Simulation summary

We ran r2SCAN-D4/SMD//B3LYP-D4 on the wet-chemical oxidation of SiGe by aqueous peracetic acid as modeled at the Si-H bond of the SiH(GeH3)2-H cluster (3 further explicit waters, etchant at 1 mol/L, one-step oxidation) (remark: this method missed its lab check; another saddle is lower in this method) and found that its effective activation Gibbs energy at 25 °C (maximum rise above the lowest preceding minimum, reactants included) is 86.5 kJ/mol and its decadic logarithm of the Eyring–Polanyi rate per bond in s⁻¹ at 25 °C with etchant at 1 mol dm⁻³ is -2.4.
We ran r2SCAN+rVV10 on the reaction S-S + HBr → S-Br + H-S of one molecule with one S-S bond in amorphous phase of GeS2 (at one 2.06 Å bond picked as typical, with the attacked S bonded to 2 S, and the leaving S to 1 S and 1 Ge at an angle of 96° to the bond, in the product) (remark: a learned potential made the glass) and found that its Bader effective charge of the S being attacked is 0.06 e, its Bader charge on the leaving S atom is -0.35 e, its QTAIM charge of the molecule's Br atom is -0.12 e and its Bader effective charge of the H atom that undergoes transfer is 0.04 e.
We ran LAK on r2SCAN geometries on an O atom (bonded to 2 Ga and 1 Zn; to 2 Ga and 2 Zn without the defect; 2.84 Å from the defect) at an O vacancy (charge +2; the missing O was bonded to 3 Ga; nearest metals Ga at 2.0 Å, Ga at 2.1 Å, Ga at 2.7 Å, Ga at 2.7 Å and Zn at 3.2 Å) in amorphous Ga-Zn oxide (Ga:Zn = 5:1) (remark: such values missed their lab check; a learned potential made the glass) and found that its electric quadrupole coupling constant C_Q of the O-17 nucleus is -4.66 MHz.
When C replacing Zn (C_Zn) in zinc blende ZnSe [F-43m, no. 216] is calculated with r2SCAN (remark: this charge state isn't settled), the Bader charge on C for defect charge state q = -2 is -0.88 e.
When the first saddle point along the reaction coordinate for Si–N cleavage by HF2⁻ in water (SiCN modeled as a SiF3-N(CH3)SiH3 cluster) (3 further explicit waters, etchant at 1 mol/L, associative path; at this point: Si-F forms) is calculated with ωB97M-V/SMD//B3LYP-D4, the Wiberg bond order (WBO) of the silicon–nitrogen bond to the leaving group is 0.83, the IAO net charge q(Si) of the central atom is 2.03 e, the IAO partial charge of the leaving nitrogen atom is -1.04 e and the Wiberg bond order of the Si–F bond being formed is 0.12.
When one HF molecule in amorphous GeSe2 is calculated with transition-state theory on rev-vdW-DF2 on r2SCAN+rVV10 geometries (remark: not checked against measurements; a learned potential made the glass; may hold only below about 10^4 Pa; uncertain by an order of magnitude or more; a real film may be far more permeable; in some cells a lower path may be missing, or what the saddle joins is unconfirmed, or the top is approximate, as no saddle converged), the log10 of the permeation coefficient in mol/(m·s·Pa) (low-pressure limit, 25 °C, median of 5 cells) is -15.9.
When Zn2SnO4 (P4122), with 12.5% of Zn replaced by Ga (3.1 × 10^21 cm^-3) (periodic array of neutral dopants, site beside 6 O, at the undoped r2SCAN lattice, site symmetry 2, no spin-orbit coupling) is calculated with LAK on r2SCAN geometries (remark: not checked against measurements; another form is close in energy, and other methods may prefer it), the free-electron density normalized to the dopant density (n/N_dop) is 1.
When the reaction cyclo[C(CHC)CCHCHCH]* → cyclo[C(CH)CCHCHCH]* + C* on Al-terminated Ni2Al3(10-11) is calculated with RPBE//rev-vdW-DF2, the energy barrier for the surface reaction from the adsorbed initial state is 1.08 eV.